First-principles data

With r2SCAN+rVV10, we obtain for a Pb(Al) center in AgAlS2 (P3m1, trigonal) (1 out of 9) a computed largest gap near EF of 1.228 eV and a computed highest occupied to lowest unoccupied eigenvalue gap of 0.000 eV. Experimentally, undoped AgAlS2 (chalcopyrite, I-42d) has a band gap of 3.13 eV.